Q: What does PBEsol give for orthorhombic Zn2SnGeN4 (space group Pmn2_1, No. 31) ((010) in-plane biaxial strain of +1.5%)?
A: The harmonic mean of the directional hole effective masses is 0.254 m₀, the strain energy Es is 5.248 meV per atom and the average in-plane stress (tensile positive) is 4.622 GPa.

Q: What does r²SCAN give for Ag2In2STe3 (space group C2)?
A: The harmonic mean of the directional hole effective masses is 0.188 m₀.

Task: estimate the r²SCAN result for orthorhombic cesium gold phosphide (Cs2AuP) (space group Cmcm, No. 63).
Answer: harmonic mean of the directional hole effective masses 0.821 m₀, Voigt–Reuss–Hill shear modulus 5.81 GPa, polycrystalline Young's modulus (Hill) 15.83 GPa, ν_VRH 0.363 and longitudinal sound velocity vl (polycrystalline) 2.157 km/s

Task: estimate the PBEsol result for RbCaSbI6 (space group P312) (remark: doubtful).
Answer: harmonic mean of the directional hole effective masses 5.069 m₀